Simulation summary

WHf<sub>3</sub>S<sub>4</sub>Se<sub>4</sub> (Cm) (Cm order with 33% unlike pairs) was studied in r²SCAN, where its density equals 6.977 g/cm³, its mean distance to the nearest neighbour equals 2.517 Å, its lattice constant a equals 12.78 Å, its lattice constant b equals 7.180 Å, its lattice constant c equals 12.73 Å and its β of the conventional cell equals 108.5 °.

V<sub>2</sub>Ir<sub>3</sub>Zn (P4/mmm) was studied in PBEsol, where its density equals 15.23 g/cm³, its mean distance to the nearest neighbour equals 2.599 Å, its lattice constant a equals 2.776 Å, its lattice constant c equals 10.53 Å and its mean distance from the V site to its 12 nearest neighbours equals 2.668 Å.